First-principles data

Formula; Space group; System; Method; Remark; Result; experiment
HfZrPtSe3STe2; Cm; -; vdW-DF; doubtful: the gap is so narrow that the bands may be inverted; hole effective mass (harmonic mean over directions) 0.323 m0; -
YRhCuZn; F-43m; -; optB88-vdW; -; "DOS near E_F (about ±0.2 eV) 0.572 states/eV per atom; average electron speed at the Fermi level 5.639 10⁵ m/s"; -
ZrNb4; C2/m; -; SG4; -; average volume per atom 18.3 A^3/atom; -
TaIrRhZn; I-4m2; -; DFT (LDA); without LO-TO splitting; top zone-centre optical mode 206 1/cm; -
zinc-blende BeS; F-43m; -1% uniaxial strain along [001]; DFT-HSE06; -; theoretical band gap 4.04 eV; unstrained BeS (F-43m): band gap 5.5 eV
MgInZr8Au2; I4/mmm; -; DFT-HSE06; -; DOS near E_F (about ±0.4 eV) 0.568 states/eV per atom; -
CdAs2; I4_122; +1.6% uniaxial strain along [001], other dimensions held; DFT-HSE06; -; "theoretical minimum direct band gap 1.422 eV; strain energy 1.842 meV per atom; uniaxial tensile stress (negative in compression) 1.413 GPa"; -
CaMgS2; R-3m; -; DD-r2SCANH; -; theoretical minimum direct band gap 5.440 eV; -
W3TiC2Si2; P3m1; -; PET-OMat-S (machine-learned potential); -; "elastic stiffness coefficient c44 154.2 GPa; Poisson's ratio (Voigt–Reuss–Hill average) 0.295; polycrystalline longitudinal sound velocity 5.707 km s⁻¹; isotropic aggregate V_S 3.077 km s⁻¹; elastic Debye temperature θ_D 436.0 K"; -
Ag3CuCl4; I-42m; +2.4% biaxial strain in the (100) plane; r2SCAN+rVV10; -; average volume per atom 24.0 A^3/atom; -
TiWSe2Te2; P3m1; on the lattice of NbWSe2Te2; rVV10; -; DOS near E_F (about ±0.2 eV) 0.362 states/eV per atom; -
SC16 GaAs; -; -; DFT-r2SCAN; -; formation energy per atom -0.30 eV/atom; GaAs (F-43m): formation enthalpy -17 kcal/mol (298 K)